DFT results

At the r2SCAN+D3(BJ) level, the point defect $\mathrm{Cl_{Se}}$ (next to 2 Sn and 1 Ta) in TaSnS$_2$Se$_2$ (Pm, no. 6) (on 1 of 8 sublattice sites) shows a lattice constant a of 5.928 Å, a lattice constant b of 3.629 Å, a lattice constant c of 6.671 Å, a mean distance from the doped site to its 3 nearest neighbours of 2.757 Å and a change in volume per atom of 0.194 %.

At the DFT (PBEsol) level, CuPt-type In$_{0.5}$Al$_{0.5}$P shows a lattice constant a of 4.009 Å, a lattice constant c of 19.66 Å, a density of 3.709 g/cm³, a mean distance to the nearest neighbour of 2.407 Å and a mean distance from In to its 4 nearest neighbours of 2.511 Å.